First-principles data

KMgHBr2 (Pmmm) by MACE-MPA-0 (machine-learned potential) => bulk elastic modulus 27 GPa
PbRuO3 (Pm-3m) by PBE => total magnetic moment per atom 0.30 Bohr magnetons per atom